ωB97X-D3(BJ) run on gas-phase oxidative addition NbHCp2 + N2H4 → NbH(NH2)2Cp2 finished: Nb partial charge in the first reactant (Hirshfeld scheme) = 0.39 e, length of the N-N bond of the second reactant that undergoes reaction = 1.42 Å, MBO of the reacting N–N bond in reactant 2 = 1.08, Hirshfeld partial charge on N at the reaction site of the second reactant = -0.23 e